Simulation summary

Q: What does PBEsol give for MgHgS2 (Pmc21) (remark: without LO-TO splitting)?
A: The ω_max(Γ) is 350 1/cm.

Q: What does LDA give for SnAs3 (Pmm2) (remark: without LO-TO splitting)?
A: The ω_max(Γ) is 196 1/cm.

Q: What does PBEsol give for ScAuO2 (P63/mmc) (+0.5% (0001) biaxial strain) (remark: without LO-TO splitting)?
A: The ω_max(Γ) is 693 1/cm.

Q: What does PET-OMat-S (machine-learned potential) give for AlB2-type scandium diboride (P6/mmm) (+1.6% (0001) biaxial strain) (remark: without LO-TO splitting)?
A: The ω_max(Γ) is 710 1/cm.

Q: What does PET-OMAD-S+D3(BJ) (machine-learned potential) give for aluminium monosulfide (P63/mmc) (pressure: 1.5 GPa) (remark: without LO-TO splitting)?
A: The ω_max(Γ) is 518 1/cm.

Task: estimate the PET-OMAD-S (machine-learned potential) result for Pt2Mo-type VNi2 (Immm) (uniaxial ε_[001] = +3%, ε_⊥ = 0) (remark: without LO-TO splitting).
Answer: ω_max(Γ) 266 1/cm

Q: What does PET-OMAD-S (machine-learned potential) give for Ta5NbN6 (P-6) (remark: without LO-TO splitting)?
A: The ω_max(Γ) is 705 1/cm.

Q: What does r²SCAN give for AuGeSb (P3m1) (remark: without LO-TO splitting)?
A: The ω_max(Γ) is 130 1/cm.